Computed values

## the reaction Ir(C2H4)2(Cp)* → Ir(cyclo[CCHCHCHCH])(C2H4)2* + H* on Ir(211) precovered with 5.5 H per nm², 1.82 nm² cell
RPBE//rev-vdW-DF2 results
remark: the clean surface's value is doubtful; it binds differently on the clean surface
ΔETS relative to the clean surface (gas-phase reference for both): 1.92 eV

## RuO4* → RuO3* + O* on Ru(0001) precovered with 9.8 O/nm², surface cell area 1.02 nm²
RPBE//rev-vdW-DF2 results
remark: the saddle has no imaginary mode on a rigid slab; the layer rearranges into a higher form than its reference, and a lower one may exist; it binds differently on the clean surface; the clean surface's value is doubtful
ΔETS relative to the clean surface (gas-phase reference for both): 2.44 eV

## reaction MoCp(CO)2(NO)* → Mo(cyclo[CCHCHCHCH])(CO)2(NO)* + H* on Mo(110) precovered with 1.1 (Cp) per nm², surface cell area 1.75 nm²
rev-vdW-DF2 results
remark: this method missed its lab check on clean surfaces' barriers; the barrier may be too high, as the path starts above the reactants' lowest state; the clean surface's value is doubtful
ΔETS relative to the clean surface (gas-phase reference for both): 0.11 eV

## MoO2Br2* dissociation into MoO2Br* and Br* on the Si-terminated (112) surface of tetragonal MoSi2 with 12.1 preadsorbed O atoms per nm², surface cell area 1.24 nm²
rev-vdW-DF2 results
remark: this method missed its lab check on clean surfaces' barriers; the layer has a lower arrangement that the search missed; the surface itself rearranges; the layer rearranges into a higher form than its reference, and a lower one may exist; may include a further rebuilding of the surface; it binds differently on the clean surface
ΔETS relative to the clean surface (gas-phase reference for both): 3.32 eV

## the reaction Ni(CH2CHCH2)(Cp)* → Ni(cyclo[CCHCHCHCH])(CH2CHCH2)* + H* on Al/Ni-terminated NiAl(110) precovered with 12.8 Al per nm², 0.94 nm² cell
r2SCAN+rVV10//rev-vdW-DF2 results
remark: the same calculation in rev-vdW-DF2 missed its lab check on clean surfaces' barriers; it binds differently on the clean surface
ΔETS relative to the clean surface (gas-phase reference for both): 0.35 eV

## reaction OH* → H* + O* on Al-terminated RuAl(100) precovered with 20.5 O per nm², surface cell area 1.07 nm²
r2SCAN+rVV10//rev-vdW-DF2 results
remark: the same calculation in rev-vdW-DF2 missed its lab check on clean surfaces' barriers; the layer has a lower arrangement that the search missed; the barrier may be too high, as the path starts above the reactants' lowest state; the saddle has no imaginary mode on a rigid slab; the surface itself rearranges; may include a further rebuilding of the surface
ΔETS relative to the clean surface (gas-phase reference for both): 0.15 eV

## the reaction Rh(CH2CHCH2)* → Rh* + CH2CHCH2* on Rh(111) precovered with 11.9 O per nm², 1.01 nm² cell
rev-vdW-DF2 results
remark: this method missed its lab check on clean surfaces' barriers; the barrier may be too high, as the path starts above the reactants' lowest state; the layer rearranges into a higher form than its reference, and a lower one may exist
ΔETS relative to the clean surface (gas-phase reference for both): 2.20 eV

## dissociation of CH2CCC* into CH2C* and C2* on the Ni/Si-terminated NiSi(111) surface precovered with 13.0 Si atoms per nm², surface cell area 1.16 nm²
RPBE//rev-vdW-DF2 results
remark: the clean surface was searched harder than the layer
ΔETS relative to the clean surface (gas-phase reference for both): 0.72 eV